formula & symmetry & case & method & remark & result \\
\hline
a-In–Ga–Zn–O with cation ratio In:Ga:Zn = 1:3:6 & - & O atom (bonded to 1 In and 3 Zn; 2.80 Å from the defect) at interstitial H (charge -1; as a hydroxyl; nearest metals Zn at 2.5 Å, Zn at 2.5 Å, Zn at 2.6 Å, Zn at 2.8 Å and Zn at 3.0 Å) & r²SCAN & not checked against measurements; a learned potential made the glass; it may ionize in a larger cell; metals trap two of the electrons, and in HSE06 such forms are almost never as stable as charge +1; without the cell's charged background, about 0.2 eV higher per unit of positive charge; with the core hole its sign may differ & O 1s BE shift (initial state only) vs. mean O BE of the defect-free film -0.28 eV; initial-state chemical shift of the O 1s XPS binding energy from the same atom's defect-free value -0.31 eV \\
gas-phase protolysis Ni(CH2CHCH2)Cp + HCl → NiCpCl + CH3CHCH2 & - & - & ωB97X-D3(BJ) & - & Ni–C interatomic distance for the bond that reacts in the first reactant 1.94 Å; first-reactant Mayer bond order for the Ni–C bond that undergoes reaction 1.96; first reactant's Hirshfeld charge on nickel 0.10 e; H–Cl interatomic distance for the bond undergoing reaction in the second reactant 1.28 Å; BO_Mayer(H–Cl) of the reacting bond in reactant 2 0.99 \\
a-In–Ga–Zn–O with cation ratio In:Ga:Zn = 4:1:1 & - & O atom (bonded to 2 In, 1 Ga and 1 Zn; 3.23 Å from the defect) at an O vacancy (charge 0; the missing O was bonded to 1 In and 2 Ga; nearest metals Ga at 1.4 Å, In at 1.9 Å, Ga at 2.0 Å, In at 3.5 Å and In at 3.6 Å) & HSE06 on r2SCAN geometries & such values missed their lab check; a learned potential made the glass & ¹⁷O NMR quadrupolar coupling parameter C_Q -3.56 MHz \\
metal-insulator-metal stack of monoclinic (010) HfO$_{2}$ with (001) TiN electrodes & - & Ti atom (bonded to 1 H at 1.85 Å and 5 N at 2.01 to 2.18 Å; bonded to the added H; in the electrode's outer plane) at interstitial H (1.7 Å into the monoclinic HfO2(010) from the electrode's outer plane) in a stack & PBEsol ΔSCF on r2SCAN geometries & atoms' shifts narrowly missed their lab check; one small model of the interface; the stack has a lower, rebuilt form; includes a wider rearrangement of the stack; atoms move off their sites & Ti 2p binding energy shift with respect to the same atom without the defect -0.16 eV; initial-state Ti 2p binding energy shift relative to the same atom in the defect-free structure -0.28 eV; screening part of the defect-induced Ti 2p core-level shift (same atom, with vs. without the defect) 0.12 eV \\
zinc blende boron monophosphide & F$\bar{4}$3m, #216 & Co-for-B substitution (Co$_{B}$), charge state +1, 1 unpaired electron, free-carrier scattering neglected & HSE06 (partly with r2SCAN force constants) + T-matrix and Boltzmann transport & the same calculation in r2SCAN missed its lab check on dopants that give free carriers; leaves out scattering by the defect's spin or reorientation; rough, as it's largely extrapolated to long waves; rough, as its spin state depends on the k-points & phonon heat conductivity for 1 × 10²¹ defects per cubic centimeter at 300 K 26.1 W/mK \\
gas-phase reaction AlFCl2 → AlFCl + Cl & - & - & a collision-limit estimate on PBE0-D3(BJ) & not checked against measurements & upper bound on log10(k∞/s⁻¹) at 200 °C -34.8; upper bound on log10(k∞/s⁻¹) at 300 °C -25.8; upper bound on log10(k∞/s⁻¹) at 400 °C -19.5 \\
amorphous SiO$_{2}$ after drying, with exposed, strained Si and a free OH coverage of 1.4 per nm² & - & reaction [C2H6N]* + MoO2Cl2 → Cl* + [C2H6N]MoO2Cl at a full inhibitor layer of (dimethylamino)trimethylsilane (bound by SiMe3(NMe2) → SiC3H9* + C2H6N*; 0.7 per nm²), 1.45 nm² surface unit cell, gas-phase pressure of 10 Pa & transition-state theory on rev-vdW-DF2//r2SCAN+rVV10 & not checked against measurements; one patch of a glass that a learned potential made; the slab has a lower form; with estimated vibrations & common logarithm of the forward reaction rate coefficient (per second, from the adsorbed state) at 400 °C -3.0 \\
diamond cubic elemental silicon & Fd$\bar{3}$m, #227 & N–N defect pair (N$_{i}$–N$_{Si}$), charge 0, C2 symmetry, local vibrational mode: the 3rd highest of 4, shared by the defect's N and N & r²SCAN & - & change in harmonic vibrational wavenumber upon ¹⁵N labeling of both ¹⁴N atoms in the defect -18.3 cm⁻¹; harmonic frequency shift on substituting ³⁰Si for ²⁸Si at a neighboring site 1.77 Å from the defect N atom -2.5 cm⁻¹ \\
aqueous Si(SiH3)(NH2)(OH)-H & - & before any attack on the bond shown by the dash & B3LYP-D4/C-PCM & - & Si–H(leaving group) distance 1.481 Å \\
a-In–Ga–Zn–O with cation ratio In:Ga:Zn = 2:3:1 & - & O atom (bonded to 1 In and 2 Ga; 3.16 Å from the defect) at an O vacancy (charge 0; the missing O was bonded to 2 In, 1 Ga and 1 Zn; nearest metals Ga at 1.6 Å, In at 1.7 Å, Zn at 2.1 Å, In at 2.5 Å and In at 3.5 Å) & LAK on r2SCAN geometries & such values missed their lab check; a learned potential made the glass & ¹⁷O NMR quadrupolar coupling parameter C_Q 4.41 MHz \\
reaction cyclo[CH2CH2CH2CHCHCH]* → chd* + H* on Si-terminated Mo3Si(110) & - & chd: 1,3-cyclohexadiene & RPBE//rev-vdW-DF2 & not checked against measurements & reaction energy at infinite separation of the adsorbed species 0.67 eV \\
Si$_{22}$C$_{22}$O$_{33}$H$_{66}$ supercell representing low-k OSG (SiCOH) with one terminal methyl per Si & - & reaction Si-O + HBr → Si-Br + H-O of one molecule with one Si-O bond, at one 1.63 Å bond picked as typical, with the attacked Si bonded to 3 O and 1 C, and the leaving O to 2 Si at an angle of 133° to the bond, before the molecule comes & r2SCAN+rVV10 & the glass is a bond-switching model & Bader charge on the attacked Si atom 3.15 e; AIM charge on the departing oxygen atom -1.64 e \\
gas-phase reaction PtBr2 → PtBr + Br & - & - & PBE0-D3(BJ) & not checked against measurements; spin-orbit coupling is treated only roughly & BDE at 298 K 298.8 kJ mol⁻¹; molar reaction entropy Δ_rS_m at 298 K and 1 bar 138 J/(mol K) \\
AlN(10$\bar{1}$0) passivated with OH on Al and H on N, one on each top-layer atom & - & reaction O-H* + SiMe3(NMe2) → O-SiMe3* + HNMe2 (first ligand exchange), 0.93 nm² supercell & HSE06-D3(BJ)//r2SCAN+rVV10 & r2SCAN+rVV10 missed its lab check on barriers & energy barrier measured from the adsorbed state 1.04 eV; E$_{TS}$ − E(separated reactants) 0.26 eV; energy barrier of the reverse surface reaction, from adsorbed products 1.59 eV; maximum uphill energy along the full pathway through desorption, from any state to any later one 1.04 eV \\
the gas-phase dissociative ionization e⁻ + AlPhCl2 → AlPhCl + Cl⁺ + 2 e⁻ & - & - & r2SCAN-D4//ωB97X-D3(BJ) & not checked against measurements & thermochemical threshold E$_{th}$(0 K) 18.08 eV \\
the reaction Al(dmap)(CH3)2* → Al(dmap)(CH3)* + CH3* on Cu(111) & - & dmap: 1-dimethylamino-2-propoxide & rev-vdW-DF2 & this method puts whole depositions too far uphill & reaction energy at infinite separation of the adsorbed species 0.06 eV \\